Simulation summary

CaPb3Ge2O8 (C2) | GGA-PBEsol (remark: doubtful: the cell and its end members may not have kept one structure) | ΔH_mix relative to Ca2GeO4 (Fddd) and Pb2GeO4 (Fddd) 1.354 meV atom⁻¹